{"compound": "an O dangling bond (backed by one Al) with added H near the interface of amorphous Al2O3 on monolayer MoS2", "system": "0.3 Å into the amorphous Al2O3 from interface 2", "method": "r²SCAN+rVV10", "remark": "one site in one model; a nearby site is lower; a lower state of another sort isn't counted; includes a wider rearrangement of the stack; a lower structure may be missing; not checked against measurements", "binding energy (positive if bound) relative to interstitial H 6.5 Å into the amorphous Al2O3 (Fermi level at the CBM of monolayer MoS2) [eV]": 1.98}